formula  space group  case  method  remark  substitution energy [eV]
K2S  Fm-3m  As substituting for S, 1 in 8  r2SCAN  doubtful: it includes the strain energy of another functional's geometry  3.2
ordered Ba<sub>0.5</sub>Sr<sub>0.5</sub>Al<sub>4</sub>  C2/m, no. 12  In substitutional on Al (InAl) (site 3 of 3), substitution level 1/24  SevenNet-l3i5 (machine-learned potential)  doubtful  -0.1
zinc metastannate (ZnSnO<sub>3</sub>)  R3c, no. 161  In substitutional on Sn (InSn), substitution level 1/8  PET-OMat-S (machine-learned potential)  -  1.3
AlB2-type vanadium diboride  -  C substitutional on B (C<sub>B</sub>), substitution level 1/16  PBE  doubtful: it includes the strain energy of another functional's geometry  2.1
ordered Mg<sub>0.5</sub>Zn<sub>0.5</sub>O  P-4m2, no. 115  Al substitutional on Mg (AlMg), substitution level 1/8  PET-OMat-S (machine-learned potential)  -  -0.2
ordered Sn<sub>0.5</sub>Ge<sub>0.25</sub>Si<sub>0.25</sub>O<sub>2</sub>  Cmm2, no. 35  Bi substitutional on Sn (BiSn) (site 2 of 2), substitution level 1/4  MACE-MPA-0 (machine-learned potential)  -  2.8
rocksalt sodium bromide  -  S substitutional on Br (SBr), substitution level 1/16  PBE  -  3.1
ordered NbS<sub>0.5</sub>Se<sub>1.5</sub>  P3m1, no. 156  N substitutional on S (NS), substitution level 1/4  PBE+D3(BJ)  -  1.4
MgZnSiO4  Imma  B substituting for Si, 1 in 8  r2SCAN  -  3.9
AuCu<sub>3</sub>Sn<sub>4</sub>  P2/m, no. 10  In substitutional on Sn (InSn) (next to 2 Au and 4 Cu), substitution level 1/16  PET-MAD-S 1.6 (machine-learned potential)  -  -0.1
monoclinic MgCuO₂  P2₁/m, No. 11  gallium incorporated on the copper sublattice (Ga(Cu)) (site 2 of 2), sublattice concentration 1/8  SevenNet-0 (machine-learned potential)  -  -2.6
NaCuSe  P4/nmm, no. 129  Cd substitutional on Cu (CdCu), substitution level 1/8  PBEsol  -  0.9
HfNbC<sub>2</sub>  P4/mmm, no. 123  Zr substitutional on Hf (ZrHf), substitution level 1/8  PW91  doubtful: it includes the strain energy of another functional's geometry  0.1
ordered Al<sub>0.75</sub>Ga<sub>0.25</sub>N  Pm-3m, no. 221  C substitutional on N (CN) (next to 6 Al), substitution level 1/16  PBEsol  -  4.4
ordered Ta<sub>0.5</sub>Nb<sub>0.5</sub>N  P-6m2, no. 187  vanadium substitutional on Ta, substitution level 1/9  PBEsol  -  0.1
SnSi5C6  R3  Bi substituting for Sn, 1 in 4  r2SCAN+D3(BJ)  doubtful: it includes the strain energy of another functional's geometry  3.6
ordered Sn<sub>0.25</sub>Ge<sub>0.75</sub>  P-3m1, no. 164  Sb substitutional on Ge (SbGe) (site 2 of 3), substitution level 1/24  PBEsol  doubtful  0.4
beta-silicon nitride  -  C substitutional on N (CN) (site 1 of 2), substitution level 1/24  PBEsol  -  3.7
γ-titanium aluminide  -  Si substitutional on Al (SiAl), substitution level 1/16  PBEsol  -  -0.6
ordered MoSSe<sub>0.5</sub>Te<sub>0.5</sub>  P3m1, no. 156  As substitutional on Se (AsSe) (site 1 of 2), substitution level 1/6  rVV10  -  1.1
Ga<sub>5</sub>AlN<sub>3</sub>P<sub>3</sub>  P3m1, no. 156  C substitutional on N (CN) (next to 3 Al and 1 Ga), substitution level 1/9  r2SCAN  doubtful  2.1
Si<sub>3</sub>Ge<sub>2</sub>Sn  P3m1, no. 156  B substitutional on Si (BSi) (next to 3 Si and 1 Sn), substitution level 1/12  PET-OMAD-S (machine-learned potential)  -  0.7
Ba<sub>2</sub>Ag<sub>2</sub>CS  P-6m2, no. 187  N substitutional on C (NC), substitution level 1/4  PET-MAD-S 1.6 (machine-learned potential)  -  -2.7
ordered In<sub>0.75</sub>Ga<sub>0.25</sub>P  R3m, no. 160  Si substitutional on Ga (SiGa), substitution level 1/4  PET-OMat-S (machine-learned potential)  -  1.0